First-principles data

transition-state theory on rev-vdW-DF2//r2SCAN+rVV10 predicts that the reaction SiH3(NSi2H6) → Si3NH7* + H* + H* (in which further bonds part too) on clean (110) facet of W (1.13 nm² surface unit cell, gas-phase pressure of 10 Pa) (remark: this method missed its lab check on sticking probabilities; assumes that the H is carried off; no saddle was found; other bonds change too; the path is probably at a poor site; with estimated vibrations) has a lg(r_net / s⁻¹) per site, competing pathways excluded, T = 150 °C of -1.8, a lg(r_net / s⁻¹) per site, competing pathways excluded, T = 250 °C of 1.1, a lg(r_net / s⁻¹) per site, competing pathways excluded, T = 350 °C of 3.0 and a lg(r_net / s⁻¹) per site, competing pathways excluded, T = 450 °C of 4.1.
transition-state theory on HSE06-D3(BJ)//r2SCAN+rVV10 predicts that the reaction O-H* + Hf(MeCp)2Me(OMe) → O-Hf(MeCp)2(OMe)* + CH4 (Hf(MeCp)2Me(OMe) = methoxo(methyl)bis(methylcyclopentadienyl)hafnium) on OH-terminated amorphous HfO2 (6.7 OH nm⁻²) (1.19 nm² surface unit cell, gas-phase pressure of 10 Pa) (remark: r2SCAN+rVV10 missed its lab check on sticking probabilities; a lower path may exist; one patch of a glass that a learned potential made; with estimated vibrations) has a lg(r_net / s⁻¹) per site, competing pathways excluded, T = 150 °C of -2.5, a lg(r_net / s⁻¹) per site, competing pathways excluded, T = 250 °C of 0.0, a lg(r_net / s⁻¹) per site, competing pathways excluded, T = 350 °C of 0.7 and a lg(r_net / s⁻¹) per site, competing pathways excluded, T = 450 °C of 0.0.
transition-state theory on optB88-vdW//r2SCAN+rVV10 predicts that the reaction O-H* + MoF6 → O-MoF5* + HF at a full inhibitor layer of acetic acid (bound by AcOH + OH* → C2H3O2* + H2O; 3.4 per nm²), less one molecule per cell, on OH-terminated amorphous SiO2 (4.1 OH nm⁻²) (1.45 nm² surface unit cell, gas-phase pressure of 10 Pa) (remark: not checked against measurements; one patch of a glass that a learned potential made; the slab has a lower form; with estimated vibrations) has a lg(r_net / s⁻¹) per site, competing pathways excluded, T = 250 °C of -4.2, a lg(r_net / s⁻¹) per site, competing pathways excluded, T = 400 °C of -3.2 and a lg(r_net / s⁻¹) per site, competing pathways excluded, T = 550 °C of -2.6.
transition-state theory on rev-vdW-DF2//r2SCAN+rVV10 gives the reaction [C4H9S]* + Ti(NMe2)4 → NMe2* + [C4H9S]Ti(NMe2)3 (Ti(NMe2)4 = tetrakis(dimethylamido)titanium) at a full inhibitor layer of butanethiol (bound by BuSH + OH* → C4H9S* + H2O; 2.7 per nm²), less one molecule per cell, on OH-terminated amorphous TiO2 (4.1 OH nm⁻²) (1.46 nm² surface unit cell, gas-phase pressure of 10 Pa) (remark: not checked against measurements; no saddle was found; one patch of a glass that a learned potential made; the adsorbed product is only the whole precursor, with a bridging ligand; the products lie above the transition state; with estimated vibrations) a lg(r_net / s⁻¹) per site, competing pathways excluded, T = 150 °C of 2.9, a lg(r_net / s⁻¹) per site, competing pathways excluded, T = 250 °C of 3.1 and a lg(r_net / s⁻¹) per site, competing pathways excluded, T = 350 °C of 3.1.
transition-state theory on r2SCAN+rVV10 predicts that the reaction MoCl5 → MoCl4* + Cl* at a full inhibitor layer of isopropanol (bound by iPrOH → C3H7O* + ½ H2; 3.9 per nm²), less one molecule per cell, on clean (110) facet of Mo (1.54 nm² surface unit cell, gas-phase pressure of 10 Pa) (remark: not checked against measurements; an unconfirmed saddle; other bonds change too; the inhibitors move aside, over an unknown barrier; with estimated vibrations) has a lg(r_net / s⁻¹) per site, competing pathways excluded, T = 250 °C of 4.1, a lg(r_net / s⁻¹) per site, competing pathways excluded, T = 400 °C of 4.1 and a lg(r_net / s⁻¹) per site, competing pathways excluded, T = 550 °C of 4.0.
transition-state theory on r2SCAN+rVV10 gives the reaction nPrCOOH → C4H7O2* + H* (by O-H scission; nPrCOOH = butanoic acid) on clean (0001) facet of Ru (1.01 nm² surface unit cell, gas-phase pressure of 10 Pa) (remark: this method missed its lab check on sticking probabilities; assumes that the H is carried off; with estimated vibrations) a lg(r_net / s⁻¹) per site, competing pathways excluded, T = 150 °C of 4.4, a lg(r_net / s⁻¹) per site, competing pathways excluded, T = 250 °C of 4.4, a lg(r_net / s⁻¹) per site, competing pathways excluded, T = 350 °C of 4.4 and a lg(r_net / s⁻¹) per site, competing pathways excluded, T = 450 °C of 4.3.
transition-state theory on r2SCAN+rVV10 predicts that the reaction C2H5O* + H2 → EtOH + H* at a full inhibitor layer of ethanol (bound by EtOH → C2H5O* + ½ H2; 4.7 per nm²) on bare Cu(111) (1.48 nm² cell, gas at 10 Pa) (remark: this method missed its lab check on layers' densities and losses) has a lg(r_net / s⁻¹) per site, competing pathways excluded, T = 150 °C of -2.4, a lg(r_net / s⁻¹) per site, competing pathways excluded, T = 250 °C of -1.4, a lg(r_net / s⁻¹) per site, competing pathways excluded, T = 350 °C of -0.7 and a lg(r_net / s⁻¹) per site, competing pathways excluded, T = 450 °C of -0.3.
transition-state theory on ωB97M-V//r2SCAN+rVV10 gives the reaction [C4H10O3Si]H* + MoO2Cl2 → [C4H10O3Si]MoO2Cl* + HCl at a full inhibitor layer of butyltrihydroxysilane (bound by Si(nBu)(OH)3 + OH* → SiC4H11O3* + H2O; 3.6 per nm²), less one molecule per cell, on OH-terminated amorphous Al2O3 (7.2 OH nm⁻²) (1.11 nm² surface unit cell, gas-phase pressure of 10 Pa) (remark: not checked against measurements; an unconfirmed saddle; one patch of a glass that a learned potential made; the reference layer relaxed to a lower form; the separated products may be too high; the slab has a lower form; with estimated vibrations) a lg(r_net / s⁻¹) per site, competing pathways excluded, T = 250 °C of -1.6, a lg(r_net / s⁻¹) per site, competing pathways excluded, T = 400 °C of -1.3 and a lg(r_net / s⁻¹) per site, competing pathways excluded, T = 550 °C of -1.1.